Simulation summary

## In₂GaAuO₆ (P-1), cell parameters taken from ScIn₂AuO₆
HSE06 results
calculated E_g: 2.60 eV